Calculated properties

Q: What does DD-PBE0 on HSE06 geometries give for a Cd atom occupying a Ga lattice site complexed with a Zn atom occupying a Ga lattice site in wurtzite gallium nitride (charge 0, spin 1, about C1 symmetry, nucleus: N with 2 Ga at 1.91 to 1.93 Å, 1 Zn at 2.02 Å and 1 Cd at 2.17 Å, with the most spin)?
A: The ¹⁴N isotropic hyperfine coupling constant is 8.78 MHz, the dipolar hyperfine coupling T of ¹⁴N (A∥ = A_iso + 2T) is 11.6 MHz, the e²Qq/h (¹⁴N) is 3.39 MHz and the site spin magnetisation (Voronoi-cell integration) is 0.536 electrons.

Task: estimate the r²SCAN on HSE06 geometries result for a B atom occupying an Al lattice site complexed with an O atom occupying a N lattice site in w-aluminum nitride (charge 0, spin 1/2, about Cs symmetry, nucleus: N with 1 B at 1.59 Å and 3 Al at 1.92 Å, 1.59 Å from the atom with the most spin, mean of 2 alike) (remark: in a test radical the isotropic part was over 25% off the all-electron value).
Answer: ¹⁴N isotropic hyperfine coupling constant 15.9 MHz and dipolar hyperfine coupling T of ¹⁴N (A∥ = A_iso + 2T) 2.43 MHz

Q: What does r²SCAN on HSE06 geometries give for O on N's site next to O on N's site in h-BN (space group P63/mmc) (at the measured lattice, charge +1, spin 1/2, about Cs symmetry, nucleus: N with 3 B at 1.44 to 1.46 Å, 1.46 Å from the atom with the most spin) (remark: in a test radical the isotropic part was over 25% off the all-electron value)?
A: The ¹⁴N isotropic hyperfine coupling constant is 11.5 MHz and the dipolar hyperfine coupling T of ¹⁴N (A∥ = A_iso + 2T) is 2.02 MHz.